Simulation summary

Crystal, Space group, Case, Theory, Remark, Result, experiment
AlTe₂Y₆ (10-10), "P-62m, hexagonal", 7.1 Å thick, r²SCAN, -, surface energy 0.72 J/m², -
Sc3Pd2, R-3, "neutral Pd vacancy, 30-atom cell, Sc-rich", PBEsol, -, formation energy 0.52 eV, -
MoReS₄, "C2/m, monoclinic", -, rev-vdW-DF2, -, volume 18.4 Å³ per atom, -
CaScPt2Al, I-4m2, -, vdW-DF-cx, doubtful: it includes the strain energy of another functional's geometry, formation energy -1.00 eV per atom, -
NbW₈ (100), "I4/mmm, tetragonal", 9.5 Å thick, HSE06, -, density of states within about 0.2 eV of the Fermi level 0.470 states/eV per atom, -
AlCrMnO₄ spinel, "Imma, orthorhombic", -, r²SCAN, -, calculated widest gap near the Fermi level 2.096 eV; calculated gap between filled and empty levels 2.096 eV, -
I₆Na₂Tc, "R-3, rhombohedral", "Se-on-I substitution, site fraction 1/24", rVV10, -, substitution energy 0.65 eV, -
CoAgCu5, R3m, -, EAM (force field), -, volume 12.7 Å³ per atom, -
PtSn₂ (010), "P2₁/c, monoclinic", 13.1 Å thick, MS-PBEl, -, work function 4.10 eV, -
AlCa₂Si (010), "Amm2, orthorhombic", 6.6 Å thick, r²SCAN, -, density of states within about 0.2 eV of the Fermi level 0.553 states/eV per atom, -
skippenite (Bi₂Se₂Te), -, "O-on-Se substitution, site fraction 1/14", rVV10, -, substitution energy -0.78 eV, -
Al2MoO6, P42/mnm, "(100) surface, 9.0 Å film", HSE12s, -, calculated smallest direct gap 2.088 eV, -
IrPdNi2Si2, P4mm, "neutral Ni-on-Pd antisite, 24-atom cell", r²SCAN, -, mean outward shift of the defect site's first shell of neighbours -0.042 Å; largest shift of a host atom 0.088 Å, -
Ca5MgGa2, Fmmm, -, LDA, -, density of states within about 0.4 eV of the Fermi level 0.932 states/eV per atom, -
La2IrPd, Amm2, -, mBEEF, -, calculated band gap 0.00 eV, -
PS₃Sn, -, two-dimensional structure, HSE06, -, ionization potential 6.08 eV, -
InSe₆TlZn₃, "R3, rhombohedral", -, BEEF-vdW, -, volume 27.5 Å³ per atom, -
CHf₂Mg, "R-3m, rhombohedral", -, rev-vdW-DF2, -, density of states within about 0.4 eV of the Fermi level 0.418 states/eV per atom, -
CoRuSc₂ (110), "Fm-3m, cubic", 11.0 Å thick, r²SCAN, -, surface energy 2.12 J/m², -
UWC2, Pnma, "(001) surface, 16.5 Å film", PET-MAD-S 1.6 (machine-learned potential), -, surface energy 2.79 J/m², -
HfNi₄P₂ (001), "P4₂/mnm, tetragonal", 5.3 Å thick, r2SCAN+rVV10, -, work function 4.61 eV, -
Rb2AsOF5, I4mm, "(100) surface, 5.9 Å film", PBEsol, -, surface energy 0.14 J/m², -
tantalum ditelluride (TaTe₂), "R3m, rhombohedral", "two-dimensional structure, 3-layer", LDA, -, work function 5.27 eV, -
fergusonite lutetium niobate, "C2/c, monoclinic", "Mn-on-Nb substitution, site fraction 1/4", rev-vdW-DF2, doubtful: it includes the strain energy of another functional's geometry, substitution energy 5.25 eV, -
Ru₆Si₅Ti (010), "Cmmm, orthorhombic", 6.2 Å thick, PBEsol, -, density of states within about 0.2 eV of the Fermi level 0.533 states/eV per atom, -
gallium antimonide (GaSb), "I-4m2, tetragonal", "(100) slab, 13.6 Å thick", r2SCAN+rVV10, -, work function 4.44 eV, "GaSb (F-43m): work function = 4 eV (single crystal, (100) face, p-type)"
ISbZn, "P2₁/m, monoclinic", -, LDA, -, volume 31.6 Å³ per atom, -
S₃ScU, "Cmcm, orthorhombic", "Mn-on-Sc substitution, site fraction 1/6", LDA, -, density of states within about 0.4 eV of the Fermi level 1.444 states/eV per atom; spin polarisation near the Fermi level 75.43 %; net spin moment of the cell 18.19 μB; largest spin moment on one atom 3.565 μB, -
KNaPdS₂, "Cmc2₁, orthorhombic", -, HISS, -, calculated band gap 2.80 eV, -
HfMgZn₂, "Fm-3m, cubic", -, r2SCAN+SOC, -, volume 17.1 Å³ per atom, -
Lu₄O₁₂Zr₃, "P-1, triclinic", -, PBEsol, -, calculated widest gap near the Fermi level 4.096 eV; calculated gap between filled and empty levels 4.096 eV, -
Cd3Hg2Se2Te3, Cm, -, PET-MAD-S 1.6 (machine-learned potential), without LO-TO splitting, highest zone-center phonon frequency 175 cm⁻¹, -